Simulation summary

interstitial B inside the layer in free-standing monolayer 1T-SnS2 by rev-vdW-DF2 (remark: a further charge may be stable) -> most stable charge with Fermi level in mid gap 1 e
Sn adatom on free-standing monolayer InSe by dielectric-dependent range-separated hybrid r²SCAN (remark: a further charge may be stable) -> most stable charge with Fermi level in mid gap 1 e, highest stable charge 2 e, lowest stable charge -1 e
OH on S's site in free-standing monolayer MoSSe (Janus 2H) by r²SCAN+rVV10 -> most stable charge with Fermi level in mid gap 1 e